* trigonal ordered Ge0.75Sn0.25 (space group P-3m1, No. 164), -0.8% equibiaxial strain in (0001): PBE energy relative to the unstrained cell 1.543 meV/atom, mean in-plane stress, positive in tension -1.066 GPa
* 211 MAX phase vanadium aluminum carbide, uniaxial strain ∥ [11-20]: +2.4%: SevenNet-l3i5 (machine-learned potential) energy relative to the unstrained cell 3.391 meV/atom, uniaxial stress, positive in tension 3.716 GPa